Task: estimate the TM result for a neutral missing In atom (site 2 of 3) in AsGa4In3Sb6 in P1 (28 atoms per supercell, pure elements as reference) (remark: doubtful: it includes the strain energy of another functional's geometry).
Answer: formation energy E_f 2.27 eV

Q: What does GGA-PBEsol give for the (11-20) surface of potassium indium hydride KInH in R-3m (5.1 Å thick)?
A: The theoretical bandgap energy is 0.41 eV.

Q: What does r²SCAN give for the (110) surface of vanadium boride VB in I41/amd (5.3 Å thick)?
A: The ⟨dNN⟩ is 1.987 angstrom, the film thickness (nucleus to nucleus) is 4.146 angstrom and the shortest nearest-neighbor distance is 1.761 angstrom.

Task: estimate the r²SCAN result for RhNi4 in I4/m.
Answer: volume per atom 11.3 Å3/atom

Q: What does r²SCAN give for a neutral H interstitial in Ca2InGaN2 in P4mm (24-atom cell)?
A: The largest host-atom relaxation distance is 0.173 angstrom.

Task: estimate the HSE result for the strontium zinc oxide Sr2ZnO3 in Pnma.
Answer: theoretical largest Eg near the Fermi energy 4.300 eV and theoretical energy gap between occupied and unoccupied states 4.300 eV

Q: What does optB88-vdW give for the intermetallic Ca3Sn (0001) surface in P63/mmc (11.1 Å thick)?
A: The E_vac − EF is 3.12 eV.

Q: What does HSE give for the intermetallic BaMg2Au (001) surface in Cmcm (4.2 Å thick) (remark: doubtful: it includes the strain energy of another functional's geometry)?
A: The specific surface energy is 0.66 J m-2.

Q: What does r2SCAN+D3(BJ) give for a neutral missing Zr atom (site 2 of 3) in P2Se4Zr5 in C2/m (33-atom host supercell)?
A: The DOS near EF (about ±0.4 eV) is 0.372 states/eV per atom.

Task: estimate the PBEsol+DMFT result for a neutral missing Gd atom in intermetallic GdNi2 in Fd-3m (24-atom host supercell).
Answer: max. long-lived d moment (PM state) 0.133 Bohr magnetons and maximum equal-time d-shell moment 1.024 Bohr magnetons

Task: estimate the HSEsol result for the intermetallic IrPt3 (111) surface in Pm-3m (13.5 Å thick) (remark: doubtful).
Answer: DOS near EF (about ±0.2 eV) 1.136 states/eV per atom

Task: estimate the PET-OMat-S (machine-learned potential) result for a neutral P-on-Pt antisite defect in PPt3Se4Y8 in R-3m (32 atoms per supercell, pure elements as reference).
Answer: formation energy E_f -1.34 eV

Experimentally, GaAs (phase not stated) has a band gap of 1.42 eV (298 K, direct, intrinsic).
Q: What does r2SCAN50 give for SC16 GaAs in Pa-3?
A: The theoretical largest Eg near the Fermi energy is 1.877 eV and the theoretical energy gap between occupied and unoccupied states is 1.877 eV.

Q: What does r²SCAN give for Mn substituting for Cr in Nb3Cr in Fm-3m (1 in 8)?
A: The lattice parameter a is 6.388 angstrom, the average nearest-neighbor distance at the 8-coordinate dopant site is 2.750 angstrom and the volume change per atom is -0.257 %.

Q: What does B1WC give for a Fe dopant on a Si site (site 1 of 2) in B3Si in Imma (1 out of 8)?
A: The net magnetic moment of the simulation cell (spin only) is 2 Bohr magnetons and the maximum site-projected spin moment is 2.611 Bohr magnetons.

Task: estimate the GGA-PBEsol result for a neutral Mn-on-Cr antisite defect in manganese chromium aluminum selenide Mn2Cr3AlSe8 in R-3m (28 atoms per supercell, pure elements as reference).
Answer: formation energy E_f 0.49 eV

Q: What does r²SCAN give for Sc substituting for Ta in Ta2W3Mo2 in C2/m (25% Sc)?
A: The DOS near EF (about ±0.4 eV) is 0.524 states/eV per atom.

Task: estimate the r²SCAN result for a Bi dopant on a Ca site in a sheet of CaIMgSb (1 out of 8) (remark: doubtful).
Answer: E_vac − EF 4.32 eV

Q: What does r2SCAN+SOC give for the intermetallic Au2Pd3Sn2 (100) surface in C2/m (9.0 Å thick) (remark: doubtful: it includes the strain energy of another functional's geometry)?
A: The specific surface energy is 1.16 J m-2.

Q: What does r²SCAN give for a Se dopant on a Te site in AsTeU in P4/nmm (1 out of 8)?
A: The DOS near EF (about ±0.4 eV) is 0.990 states/eV per atom, the spin polarization ratio near the Fermi energy is 82.49 %, the net magnetic moment of the simulation cell (spin only) is 20.19 Bohr magnetons and the maximum site-projected spin moment is 2.445 Bohr magnetons.

Q: What does HSE give for a Cl dopant on a S site (next to 1 Cu and 3 In) in copper indium sulfide CuInS2 in R3m (1 out of 14) (remark: doubtful: it includes the strain energy of another functional's geometry)?
A: The substitutional energy is 1.12 eV.

Q: What does DFT-LDA give for ZnNbF6 in R-3?
A: The DOS near EF (about ±0.2 eV) is 1.551 states/eV per atom.

Q: What does optPBE-vdW give for the As2La3S (11-20) surface in P-3m1 (12.8 Å thick)?
A: The E_vac − EF is 3.06 eV.

Task: estimate the GGA-PBEsol result for a neutral Al-on-Cu antisite defect (next to 3 Al, 1 Co, 3 Cu and 4 Hf) in intermetallic Hf2CoCu3Al2 in P3m1 (32-atom host supercell).
Answer: DOS near EF (about ±0.4 eV) 0.451 states/eV per atom